Simulation summary

| formula | symmetry | theory | result |
|---|---|---|---|
| Sc2Ni2Sn | Cmmm | PET-OMat-S (machine-learned potential) | G_VRH 45.08 GPa; E_Hill 116.6 GPa; Poisson's ratio (Hill) 0.293; longitudinal wave speed cL in a polycrystal 4.992 km s⁻¹; isotropic aggregate VS 2.701 km s⁻¹; Debye temperature ΘD from the average sound velocity 345.5 K |
| VTi₃Hf₂N₆ | P-3m1, No. 164 | PET-MAD-S 1.6 (machine-learned potential) | G_VRH 146.8 GPa; E_Hill 368.0 GPa; elastic stiffness coefficient c11 424.4 GPa; elastic stiffness coefficient c12 138.8 GPa; elastic stiffness coefficient c13 175.0 GPa; elastic stiffness coefficient c33 411.8 GPa |